Computed values

We ran PBEsol on HSE06 geometries on Pt on a lattice site in diamond-cubic Ge (space group Fd-3m) (at the measured lattice, charge -1, spin 1/2, about Cs symmetry, nucleus: Ge with 4 Ge at 2.44 to 2.46 Å, 3.87 Å from the atom with the most spin, mean of 2 alike) (remark: not a gapped ground state in this method; sensitive to the k-mesh; rough, as it's sensitive to the k-mesh; the isotropic part lacks core polarization) and found that its ⁷³Ge Fermi contact hyperfine interaction is -10.0 MHz and its ⁷³Ge dipolar hyperfine constant T (A∥ = a_iso + 2T) is -0.49 MHz.

We ran GGA-PBEsol on strontium and molybdenum co-doped HfO₂, antipolar orthorhombic phase (Pbca), at 6.25% and 6.25% of cation sites, respectively (fully relaxed Hf₂₈Sr₂Mo₂O₆₄ supercell, one special quasi-random structure) (remark: not checked against measurements) and found that its smallest of the three pseudocubic lattice parameters is 5.022 angstrom, its intermediate pseudo-cubic cell parameter is 5.077 angstrom and its longest pseudocubic lattice parameter is 5.227 angstrom.

When a near-interfacial O vacancy in the Al₂O₃/GaAs(001) heterostructure (As-terminated substrate) (5.9 Å into the amorphous Al2O3 from interface 1, the upper As-terminated (001) face of GaAs against Al2O3, total charge +1, reaction: H in the O vacancy → the vacancy + H on a nearby anion) is calculated with HSE06 + transition-state theory with a kT/h prefactor (remark: one path at one site in one model; may include a change elsewhere in the stack; the products have a lower arrangement; not checked against measurements), the log10(k_rev/s⁻¹) with zero-point energy correction at 125 °C is 3.1 and the log10(k_rev/s⁻¹) with zero-point energy correction at 400 °C is 7.4.

When an O atom (bonded to 2 In and 2 Zn; 2.98 Å from the defect) at an O vacancy with one H 2.2 Å away (charge -1; as H on metal; the missing O was bonded to 1 In, 1 Ga and 1 Zn; the metals nearest to the vacant site are In at 1.6 Å, Ga at 1.7 Å, Zn at 2.5 Å, Zn at 2.7 Å and Ga at 3.7 Å) in InGaZnO₄ (amorphous) is calculated with r2SCAN meta-GGA (remark: not checked against measurements; a learned potential made the glass; metals trap two of the electrons, and in HSE06 such forms are almost never as stable as charge +1; without the cell's charged background, about 0.2 eV higher per unit of positive charge; with the core hole its sign may differ), the O 1s XPS binding energy shift (initial-state approximation) referenced to the mean of all O sites in the defect-free film is 0.43 eV and the O 1s binding energy shift in the initial-state approximation, relative to the same atom without the defect is -0.01 eV.

When an extra Co atom in phosphosilicate glass with one P to eight Si (mean over cells' lowest sites) is calculated with DD-PBE0 on r2SCAN geometries (remark: not checked against measurements; the glass is a bond-switching model), the double donor level (+/2+) above E_v is 5.32 eV, the donor level (0/+) above E_v is 5.85 eV and the acceptor level (−/0) above E_v is 7.87 eV.

When an isolated slab with 6 metal-atom layers built from bulk P21/c ZrO₂ in the (-111) orientation (Zr-site Zn doping at mid-thickness, 1 Zn and 1 vacant O site per 44 Å² of film, uncapped) is calculated with LDA on r2SCAN+rVV10 geometries (remark: not checked against measurements), the ΔE_sol for host + wurtzite ZnO → doped host + monoclinic ZrO₂ is 2.332 eV per Zn and the size of the change in the vacuum-level discontinuity caused by doping is 0.37 eV.

When the reaction GaEt3 → GaEt2* + Et* (dissociative adsorption) on TiN(100) clean surface (1.16 nm² slab cell) is calculated with r2SCAN+rVV10 (remark: not checked against measurements), the binding energy before reaction (negative if bound) is -1.71 eV and the E(product) − E(separated reactants) is -0.98 eV.

We ran HSE06 on r2SCAN+rVV10 geometries on the polar o-phase of Hf₀.₅Zr₀.₅O₂ (Pca2₁) (film orientation (011), +2% biaxial strain, single quasi-random Hf₁₆Zr₁₆O₆₄ supercell, lowest unconstrained path located for switching 32 formula units) and found that its theoretical bandgap energy (at the transition state) is 5.68 eV.

When hydrogen interstitial defect in amorphous In-Ga-Mg oxide of metal composition In:Ga:Mg = 1:1:1 is calculated with r2SCAN meta-GGA (remark: a learned potential made the glass; not checked against measurements; the RPA puts such levels lower in energy), the sample-to-sample standard deviation of the transition level ε(+1/-1) between the lowest-energy sites of the respective charge states, with only the hydride counted at q = -1 is 0.12 eV and the spread (σ) between samples of the ε(+1/-1) level, each charge at its own most stable site is 0.20 eV.

When an O atom (neighbours Zn at 1.95 Å (which has 4 O), In at 2.13 Å (5 O), In at 2.16 Å (5 O), In at 2.17 Å (6 O); 2.59 Å from the defect) at an O vacancy (charge 0; the missing O was bonded to 4 In; nearest metals In at 2.0 Å, In at 2.1 Å, In at 2.2 Å, In at 2.6 Å and Ga at 3.5 Å) in amorphous In-Ga-Zn oxide (In:Ga:Zn = 3:1:2) (1 eV broadening, energy scale calibrated to ZnO's measured peak) is calculated with LAK with a full core hole on r2SCAN geometries (remark: such values missed their lab check; a learned potential made the glass; includes a lasting rearrangement of the glass), the oxygen K-edge XAS onset (0.25 Mb cross-section threshold) is 531.39 eV, the center of gravity of the O K-edge absorption from 528 to 548 eV is 538.64 eV, the energy of the 1st of 4 peaks in the oxygen K-edge X-ray absorption spectrum is 533.0 eV, the O K-edge absorption peak energy (2nd of 4 peaks) is 535.6 eV, the oxygen K-edge NEXAFS peak position (3rd peak out of 4) is 538.2 eV and the O K-edge XAS peak position (4th of 4 peaks) is 542.0 eV.

We ran rev-vdW-DF2 on the reaction Ru(CH2CHCHCH2)(PhEt)* → Ru(PhEt)* + CH2CHCHCH2* on Ru(0001) precovered with 7.5 NH per nm² (1.59 nm² cell, PhEt: ethylbenzene) (remark: this method missed its lab check on clean surfaces' barriers; an adsorbate's ring lies on the surface, and has nearly left its metal; the layer has a lower arrangement that the search missed; the barrier may be far too high, as the path may not begin at the reactant's lowest pose; a lower path may have been missed; only an estimate, as no saddle converged) and found that its E_a from the adsorbed reactant is 1.86 eV.

When a C atom (in C2H6HfN; bonded to 3 H and N; one of 2 alike) of the adsorbed product of the step O-H* + (O)2Hf(NMe2)2* → (O)3Hf(NMe2)* + HNMe2 (earlier: Hf(NMe2)4 binds at O-H and loses NMe2 as HNMe2, then the grafted group loses NMe2 as HNMe2 to another O-H) on hydroxylated monoclinic HfO₂(001) surface (7.6 bridging OH/nm²) (θ = 0.95 nm⁻²) is calculated with HSE06 ΔSCF on r2SCAN+rVV10 geometries (remark: its lab check passed, but had no case like this; the product may have lower forms), the C 1s binding energy (referenced to the vacuum level of the adsorbate-free surface, calibrated to one measured line) is 290.23 eV.